Computed values

- PbZrO3 (Pbam), interstitial Au, with the pure elements as reservoirs: hybrid DFT (HSE06) (remark: a lower state may be missing; not checked against measurements) formation energy with Fermi level in mid gap 3.01 eV, most stable charge with Fermi level in mid gap 1 e, formation energy with Fermi level at valence band top (charge +3) -1.37 eV, formation energy with Fermi level at valence band top (charge +1) 1.05 eV, formation energy with Fermi level at valence band top (charge -1) 6.71 eV
- third intermediate in breaking the Si-N bond of the SiCN model cluster SiF3-NHCH3 with OH⁻ ions in water, 3 further explicit waters, etchant at 1 mol/L, associative path; at this point: adduct: ωB97M-V/SMD//B3LYP-D4 Si-N Wiberg bond order (bond to the leaving group) 0.39, intrinsic atomic orbital charge on the central Si 1.96 e, intrinsic atomic orbital charge on the leaving N -0.62 e, Si-O Wiberg bond order (new bond) 0.90